SG4 gives the (110) facet of tetragonal Ti4VGa5 in P4/mmm, #123 (slab thickness = 7.7 Å) a density of states within about 0.2 eV of the Fermi level of 0.969 states/eV per atom.

HSE06 predicts that the (11-20) surface of LuCuSi in P63/mmc (6.1 Å film) has a work function of 4.39 eV.

GAM gives a neutral Mg vacancy in MgZr2Mo in P4/mmm (32-atom cell, from the pure elements) (remark: doubtful: it includes the strain energy of another functional's geometry) a formation energy of 2.66 eV.

HSE06 predicts that the (100) facet of orthorhombic calcium hafnium sulfide in Pnma, #62 (slab thickness = 13.9 Å) has an electron affinity of 4.01 eV.

r2SCAN+D3(BJ)-ATM gives the (100) surface of CaAg2SnS4 in I-42m (6.1 Å film) an electron affinity of 3.60 eV.

PET-OMat-S (machine-learned potential) predicts that orthorhombic SrLaAgS2Te in Cmcm, #63 (remark: doubtful: the cell is unstable against strain in DFT) has a bulk modulus of 32 GPa.

PBEsol predicts that Pd2Pt3Te in C2/m has a shear modulus (Hill average) of 31.16 GPa, a Young's modulus (Hill average) of 88.97 GPa, a highest zone-centre vibration of the computed cell of 200.2 cm⁻¹, a Poisson's ratio (Hill average) of 0.428, a longitudinal speed of sound in a polycrystal of 3.927 km/s and a transverse speed of sound in a polycrystal of 1.396 km/s.

r2SCAN+D3(BJ) gives Cu2RhI6 in R-3 a formation energy of -0.44 eV per atom.

PBEsol predicts that the neutral aluminum vacancy (site 1 of 5) in monoclinic Ag5Al7 in Pm, #6 (periodic cell with 24 atoms) has a density of states within about 0.4 eV of the Fermi level of 0.312 states/eV per atom.

r²SCAN predicts that a neutral Sc-on-Pd antisite in ScPdGa5 in P4/mmm (28-atom cell, from the pure elements) has a formation energy of 2.07 eV.

HSE06 predicts that cubic Ba3InO in Pm-3m, #221 has a formation energy of -1.26 eV per atom.

r²SCAN predicts that Pb4TeSO10 in Cm has a density of 7.092 g/cm³, a mean distance to the nearest neighbour of 1.894 Å, a lattice constant a of 14.11 Å, a lattice constant b of 5.778 Å, a lattice constant c of 7.266 Å and a β of the conventional cell of 114.8 °.

r2SCAN+D3(BJ)-ATM gives the (11-20) facet of rhombohedral Y4Ag2InGa in R-3m, #166 (slab thickness = 7.7 Å) a work function of 3.73 eV.

GAM predicts that a (11-20) slab of RuCo2PtAl4 (roughly 8 Å in thickness, corresponding to a {110} face of the cubic parent) (remark: doubtful) has a density of states within about 0.2 eV of the Fermi level of 0.598 states/eV per atom.

PBEsol gives a hafnium dopant on a tungsten site in tetragonal WCrCo2 in P4/mmm, #123 (site fraction 1/8) a substitution energy of -0.01 eV.

r²SCAN predicts that the (001) facet of tetragonal LiUN2 in I41/amd, #141 (slab thickness = 13.8 Å) has a net magnetic moment of 0.25 μB per atom.